First-principles data

* CaCuSi2 [P21/m]: r²SCAN mean Bader basin volume (Ca) 13.2 Å³, mean Bader basin volume (Cu) 15.8 Å³, mean Bader basin volume (Si) 20.8 Å³
* As8Te9 [R-3m]: r2SCAN+rVV10 states at the Fermi level 0.031 per eV per atom
* BaCu<sub>6</sub>As<sub>2</sub> [P4/mmm]: r²SCAN resistivity times mean free path along worst axis 25.5 ×10⁻¹⁶ Ω m²
* Li<sub>14</sub>Mn<sub>2</sub>Se<sub>9</sub> [P-3]: r²SCAN largest spin moment within a sphere 4.23 μB
* Li6Hf2O7 [C2/c]: HSE calculated least direct gap 5.94 eV, calculated band gap with spin-orbit coupling 5.92 eV, calculated least direct gap with spin-orbit coupling 5.92 eV
* CaPt<sub>12</sub>B<sub>6</sub> [R-3m]: r²SCAN plasma frequency 3.22 eV, rms Fermi velocity 4.26 ×10⁵ m/s, resistivity times mean free path 22.2 ×10⁻¹⁶ Ω m², lowest plasma frequency 2.83 eV, highest plasma frequency 3.40 eV, resistivity times mean free path along best axis 20.0 ×10⁻¹⁶ Ω m²
* Pd9Ge2Bi [P4/mmm]: r²SCAN bulk modulus 162 GPa
* C<sub>16</sub>H<sub>12</sub>O<sub>9</sub> [P-1]: r2SCAN+rVV10 nearest neighbours (H–O) 0.98 Å, nearest neighbours (C–H) 1.08 Å, nearest neighbours (C–O) 1.22 Å, nearest neighbours (C–C) 1.38 Å
* C<sub>34</sub>H<sub>22</sub>N<sub>4</sub>O<sub>8</sub> [P-1]: r2SCAN+rVV10 energy above hull 205 meV/atom, cohesive energy 5.46 eV/atom, density 1.64 g/cm³
* C<sub>3</sub>H<sub>10</sub>Cu<sub>2</sub>N<sub>14</sub> [P-1]: r2SCAN+rVV10 mean Bader charge (Cu) 1.09 e, mean Bader charge (C) 0.31 e, mean Bader charge (N) -0.34 e, mean Bader charge (H) 0.17 e
* Mn<sub>2</sub>NiZn [P4mm]: r²SCAN largest spin moment within a sphere 3.67 μB
* SrRu<sub>2</sub>IrGa<sub>4</sub> [R-3m]: r²SCAN interband ε2 (3 eV) 12, interband ε2 (5 eV) 5.7
* NiRuIrPt [P4mm], 193Ir Mössbauer spectrum: r²SCAN isomer shift against Ir metal (Ir) 0.75 mm/s
* Ag<sub>3</sub>BiF<sub>6</sub> [P2<sub>1</sub>/c]: r2SCAN + spin-orbit coupling valence spin splitting 0.00 meV, valence spin splitting coefficient α 0.00 eV Å, conduction spin splitting 0.00 meV, conduction spin splitting coefficient α 0.00 eV Å
* VCo<sub>3</sub>Ni<sub>4</sub> [I4/mmm]: r²SCAN interband ε2 (0.5 eV) 43, interband ε2 (0.75 eV) 46, interband ε2 (1 eV) 45, interband ε2 (1.25 eV) 51, interband ε2 (1.5 eV) 61, interband ε2 (2 eV) 43
* Al<sub>2</sub>C [P-3m1]: r²SCAN absorption of a small sphere in water (400 to 700 nm) 13 μm²/μm³, absorption of a small sphere in water (700 to 1350 nm) 9.2 μm²/μm³
* K<sub>2</sub>HgBrCl<sub>3</sub> [R-3m]: r2SCAN+rVV10 electrons per atom (filled shells, K 3p) 6.0, band centre from the valence band top (filled shells, K 3p) -11.37 eV, electrons per atom (filled shells, Hg 5d) 10, band centre from the valence band top (filled shells, Hg 5d) -4.96 eV, electrons per atom (filled shells, Br 4p) 5.7, band centre from the valence band top (filled shells, Br 4p) -0.55 eV
* CaFeAuP [P4/nmm]: r²SCAN volume 18.7 Å³/atom
* Ho<sub>2</sub>Ru<sub>3</sub>Ge<sub>5</sub> [Ibam], 99Ru Mössbauer spectrum: r²SCAN mean isomer shift against Ru metal -0.44 mm/s
* Sr<sub>2</sub>AlO<sub>3</sub>F [P4/nmm]: HSE calculated band gap 5.07 eV
* PdCu<sub>4</sub>Ga [P-3m1]: r²SCAN states at the Fermi level 0.32 per eV per atom
* CsBaAsS4 [Pnma]: r2SCAN+rVV10 hole mass (along b) 0.56 m_e, hole mass (along a) 2.0 m_e, hole mass (along c) 24 m_e
* Sn<sub>3</sub>Se<sub>2</sub>Cl<sub>2</sub> [C2/m]: r2SCAN+rVV10 field gradient Vzz (Se) -5.66 ×10²¹ V/m², field gradient's asymmetry (Se) 0.67, field gradient Vzz (Cl) -5.09 ×10²¹ V/m², field gradient's asymmetry (Cl) 0.11, quadrupole coupling size (Cl) 10.1 MHz, highest NQR line (Cl) 5.04 MHz
* Sc<sub>3</sub>Ni<sub>2</sub>Au [P4/mmm]: r²SCAN mean Bader charge (Sc) 1.53 e, mean Bader charge (Ni) -1.54 e, mean Bader charge (Au) -1.52 e